{"formula": "GeSb₂Te₄", "case": "2D sheet", "xc": "DFT (r2SCAN)", "calculated direct gap Eg,dir [eV]": 0.616}
{"formula": "SnSiS4", "sg": "I-4", "case": "on the lattice of SnGeS4", "xc": "DFT-PBEsol", "calculated direct gap Eg,dir [eV]": 2.234}